Calculated properties

W at the (114)[11̄0] Σ9 STGB of bcc Mo (replacing Mo, 1.19 solute atoms per nm²) was studied in PBEsol + Landauer transport (remark: the same calculation in r2SCAN missed its lab check on pure metals' clean boundaries; the solute hardly binds there; the solute's site lies off the boundary plane; may not be converged), where its specific resistance added to the clean boundary's equals 0.003 fΩ m², its specific resistance equals 0.842 fΩ m², its mean electron reflection probability equals 51.7 % and its Landauer conductance per area equals 0.6136 ×10¹⁵ S/m². Ru at the Σ9 symmetric tilt GB in fcc Cu with boundary plane (221) and tilt axis [11̄0] (replacing Cu, 2.61 solute atoms per nm²) was studied in PBEsol + Landauer transport (remark: the same calculation in r2SCAN missed its lab check on pure metals' clean boundaries; the solute hardly binds there; the solute's site lies off the boundary plane; may not be converged), where its specific resistance added to the clean boundary's equals 0.364 fΩ m², its specific resistance equals 0.610 fΩ m², its mean electron reflection probability equals 41.0 % and its Landauer conductance per area equals 0.6722 ×10¹⁵ S/m². interstitial N at the Σ5 (210)[001] symmetric tilt grain boundary in CsCl-type NiAl (5.45 solute atoms per nm²) was studied in r²SCAN + Landauer transport (remark: this method missed its lab check on pure metals' clean boundaries; the solute changed the boundary's structure; may not be converged), where its specific resistance added to the clean boundary's equals 0.984 fΩ m², its specific resistance equals 1.80 fΩ m², its mean electron reflection probability equals 64.7 % and its Landauer conductance per area equals 0.3593 ×10¹⁵ S/m². Cu substituting for Ru at the Σ3 (111)[1-10] symmetric tilt grain boundary in CsCl-type RuAl (6.49 solute atoms per nm²) was studied in r²SCAN + Landauer transport (remark: this method missed its lab check on pure metals' clean boundaries; the solute hardly binds there; the solute's site lies off the boundary plane; may not be converged), where its specific resistance added to the clean boundary's equals -0.31 fΩ m², its specific resistance equals 1.19 fΩ m², its mean electron reflection probability equals 62.3 % and its Landauer conductance per area equals 0.5230 ×10¹⁵ S/m². Ta at the (112̄1)[11̄00] symmetric tilt grain boundary in hcp Ru (replacing Ru, 2.39 solute atoms per nm²) was studied in PBEsol + Landauer transport (remark: the same calculation in r2SCAN missed its lab check on pure metals' clean boundaries; may not be converged), where its specific resistance added to the clean boundary's equals 0.097 fΩ m², its specific resistance equals 0.495 fΩ m², its mean electron reflection probability equals 43.6 % and its Landauer conductance per area equals 0.8802 ×10¹⁵ S/m². Cl at the Σ3 (112)[1-10] symmetric tilt grain boundary in fcc Rh (substituting for Rh, 1.41 solute atoms per nm²) was studied in PBEsol + Landauer transport (remark: the same calculation in r2SCAN missed its lab check on pure metals' clean boundaries; may not be converged), where its specific resistance added to the clean boundary's equals 0.049 fΩ m², its specific resistance equals 0.434 fΩ m², its mean electron reflection probability equals 49.9 % and its Landauer conductance per area equals 1.150 ×10¹⁵ S/m².